| Formula | Space group | System | Functional | Remark | Result |
|---|---|---|---|---|---|
| bare Al(111) | - | ordered monolayer of the carboxylic acid C13H26O2 (R-COOH → RCOO* + ½ H2, R = dodecyl), 4.84 molecules per nm², 1 per cell | BEEF-vdW on rev-vdW-DF2 geometries | not checked against measurements; a thicker slab binds a little more weakly | per-molecule reaction energy ΔE_r (from the uncoated surface and gaseous reactant, ΔE_r < 0 favorable) -2.32 eV |
| reaction Al(dmap)Cl* → Al(dmap)* + Cl* on Al/Cu-terminated η2-CuAl(001) (axes b < c < a) | - | dmap: 1-dimethylamino-2-propoxide | harmonic transition-state theory on rev-vdW-DF2 | this method missed its lab check on barriers; the saddle has no imaginary mode on a rigid slab | lg(k_fwd/s⁻¹) at 200 °C 7.8; lg(k_fwd/s⁻¹) at 300 °C 8.6; lg(k_fwd/s⁻¹) at 400 °C 9.1; log10 of the site-normalized backward rate constant in s⁻¹ at unit coverages, 300 °C 9.5 |
| beta-Ga2O3 | C2/m | Hf on Ga's site next to Zn on Ga's site, charge +1, spin 1/2, on the Ga site with 4 O at a mean 1.84 Å and the Ga site with 6 O at a mean 2.00 Å, about C1 symmetry, nucleus: Ga with 6 O at 1.92 to 2.06 Å, 2.02 Å from the atom with the most spin | DD-PBE0 on HSE06 geometries | the isotropic part lacks core polarization | gallium-69 contact hyperfine constant -48.4 MHz; ⁶⁹Ga anisotropic hyperfine parameter b (A∥ = a + 2b) -0.14 MHz |
| gas-phase dissociative electron attachment e⁻ + ScCp2Br → ScCp2⁻ + Br | - | - | ωB97M-V//ωB97X-D3(BJ) | not checked against measurements; a ground state's spin is unsure | E_th (thermochemical, 0 K) 4.41 eV |
| amorphous InGaZnO4 with 6.9 OH per nm² | - | band of the C-C stretch of CH3 bonded to C (mixed with the rock of CH3 bonded to C; antisymmetric N-C stretch of CH2 bonded to C and N; the higher in wavenumber of 2 such; one mode per cell) at the reacting site before the step O-H* + O-SiH2(NEt2)* → (O)2SiH2* + HNEt2 (earlier: SiH2(NEt2)2 binds at O-H and loses NEt2 as HNEt2), 1.2 nm² cell | DFT-PBEsol | not checked against measurements; one small patch, and a learned potential made the glass; rough, from few k-points | integrated IR absorption intensity per cell, summed over both in-plane polarisations 8.3 km/mol |
| single Ca atom adsorbed on a suspended 2H-WS₂ monolayer | - | - | DFT-HSE06 | such values missed their lab check | (2+/+) charge transition level above the VBM 0.60 eV; (2+/+) charge transition level below the CBM 1.76 eV; (+2/+1) charge transition level relative to the vacuum level -5.51 eV |
| amorphous 1:1:2 indium-gallium-zinc oxide | - | O atom (neighbours Zn at 1.98 Å (which has 4 O), Zn at 2.00 Å (4 O), In at 2.15 Å (5 O), In at 2.25 Å (6 O); 2.56 Å from the defect) at an O vacancy (charge 0; the missing O was bonded to 1 In and 2 Zn; nearest metals Zn at 1.6 Å, Zn at 1.6 Å, In at 2.1 Å, Zn at 2.8 Å and In at 3.0 Å) | r²SCAN with half a core hole | such values missed their lab check; a learned potential made the glass | O K-edge XANES onset shift (same atom, with defect minus without) -0.88 eV; O K-edge XAS spectral centroid relative to that of the same atom in the absence of the defect -0.27 eV |
| N dangling bond (backed by two Si) near the interface of SiO2 on Si3N4 (model 2) | - | 1.6 Å into the a-Si₃N₄ from interface 2 | DFT-HSE06 | one site in one model; one charge is only metastable; the glass itself may hold the carrier; this method missed its lab check | thermodynamic charge-state transition energy (+1/0) measured from the valence band top of amorphous Si₃N₄ -0.54 eV |
| Al(C₂H₅)F* dissociation to Al(C₂H₅)* + F* on the RuAl(110) surface exposing both Al and Ru | - | - | r²SCAN+rVV10//rev-vdW-DF2 | the same calculation in rev-vdW-DF2 missed its lab check; the slab's lower magnetic state isn't used; the top lies below the separated reactants or products | E_TS − E_IS, with the adsorbed reactant as initial state 0.57 eV |
| 4H-carborundum | - | Vac_C–Si_C complex, on two quasi-cubic C lattice sites, total spin moment 0 μB in the +2 charge state and 1 μB in the +1 charge state | DFT-r2SCAN | - | mass-weighted lattice relaxation ΔQ between the +2 and +1 charge states 1.67 amu^½ Å; largest atomic displacement between the +2 and +1 charge states 0.21 Å |
| CuCl (110) surface | - | reaction Cu* + Cl* + CH4(g) → Cu vacancy + Cu(CH3)(g) + HCl(g) at a top Cu atom (originally bonded to 3 Cl), A = 1.60 nm² per surface cell | rev-vdW-DF2//r²SCAN+rVV10 | r2SCAN+rVV10 missed its lab check on which materials etch; the whole slab distorted, so it may not be the real surface | overall reaction energy per atom removed 3.79 eV |
| CH₃CCH on θ-CuAl₂(101), Al/Cu termination | - | - | RPBE//rev-vdW-DF2 | the same calculation in rev-vdW-DF2 missed its lab check | adsorption energy ΔE_ads (exothermic negative) -1.22 eV; ΔE_form (ref. CH₄(g) and H₂(g)) 3.75 eV |